We ran DFT-PBEsol on Pd8AuSn6 (space group R-3) and found that its density of states within about 0.4 eV of the Fermi level is 0.392 states/eV per atom. We ran HISS on the NaVF4(001) surface (space group P2_1/c) (11.0 Å thick) and found that its largest spin moment on one atom is 1.622 μB. When the (010) surface of BaSi2 (space group C2/m) (10.4 Å film) is calculated with DFT-r2SCAN, the surface energy is 0.66 J/m². We ran DFT-HSE06 on TaFePt2 (space group I4/mmm) (remark: doubtful: it includes the strain energy of another functional's geometry) and found that its formation energy is -0.73 eV per atom.